At the SevenNet-l3i5 (machine-learned potential) level, Cu2 In1 O4 Sc1 in P-3m1 shows an isotropic shear modulus μ (Hill approximation) of 37.79 GPa, a Hill Young's modulus EH of 103.1 GPa, a c11 of 162.9 GPa, a c12 of 71.82 GPa, a c13 of 99.64 GPa and a c33 of 353.6 GPa. At the PBE+D3(BJ) level, Al1 As3 Ga2 In3 P3 in P31m (-1% equibiaxial strain in (0001)) shows a theoretical electronic band gap of 0.0 eV. At the GGA-PBEsol level, Ag1 Cl1 in P6_3mc shows an isotropic shear modulus μ (Hill approximation) of 1.96 GPa, a Hill Young's modulus EH of 5.79 GPa, a c11 of 45.61 GPa, a c12 of 41.60 GPa and a c13 of 36.99 GPa. When Ag1 Cl1 (Fm-3m) is measured, the Young's modulus is 20 GPa. When Ag1 Cl1 (rock salt, Fm-3m) is measured, the shear modulus is 8.1 GPa (300 K, Hill average of single-crystal constants, ultrasonic pulse). At the r²SCAN level, La2 O6 Sn1 Ti1 in R-3 shows a theoretical electronic band gap of 1.4 eV. According to GGA-PBEsol, Ba1 Hf1 S3 in P3m1 has a conduction-band effective mass of 0.78 m₀. According to DFT-LDA, Cd1 Ni1 O2 in R-3m has a magnetization M of 0.5 Bohr magnetons per atom. At the PET-OMat-S+D3(BJ) (machine-learned potential) level, Ga1 N7 Sc5 Y1 in Cm shows a formation energy of -1.8 eV/atom. According to GGA-PBEsol, MnFeNi2 in Pmm2 (-1.2% uniaxial strain along [100]) has a mean density of states in a window of roughly ±0.4 eV centred on EF of 1.194 states/eV per atom, a spin polarisation near the Fermi level of 16.08 %, a maximum local spin moment of 2.417 Bohr magnetons, a total energy per atom referenced to zero strain of 1.794 meV atom⁻¹ and a σ (uniaxial, tension positive) of -4.102 GPa. At the PBE+U level, SrEu2Cd8Sn3 in Pnnm shows a lattice parameter along the a axis of 11.02 Å, a unit-cell edge length b of 14.29 Å and a unit cell dimension c of 4.859 Å. At the PBE0@PBE level, As2 Ga3 P1 in Cm (Cm site ordering, fraction of unlike pairs = 44%) shows a theoretical electronic band gap of 2.3 eV. At the PW91 level, rutile SnO2 in P42/mnm (+1.5% biaxial strain in the (001) plane) shows a total energy per atom referenced to zero strain of 4.257 meV atom⁻¹ and a direction-averaged in-plane stress σip (positive for tension) of 3.396 GPa. At the r²SCAN+rVV10 level, Cd1 I4 Pb1 in R-3m shows a lowest zone-centre optic mode frequency (negative when imaginary) of 15.71 cm-1. According to SCAN, Al1 As1 Ga1 P1 in Pmc2_1 (at a pressure of 2 GPa) has a theoretical minimum direct band gap of 1.609 eV. According to r²SCAN, Cs1 F9 K2 V2 in P6_3/mmc has a magnetization M of 0.3 Bohr magnetons per atom. According to r²SCAN, Cs2 O1 in R-3m has a conduction-band effective mass of 0.42 m₀. At the optB88-vdW level, IrMoO5 in Pmma (+1.2% shear strain between [001] and [010]) shows a theoretical electronic band gap of 0.0 eV.